DFT results

crystal  symmetry  functional  calculated E$_{g}$,dir − E$_{g}$,fund (OT hybrid functional) [eV]  tuned SR EXX fraction [%]  spread of the Wannier function used for tuning [Å²]
LiVN$_{2}$  Pna2$_{1}$  an optimally tuned hybrid (PBE-based)  0.40  10.1  1.88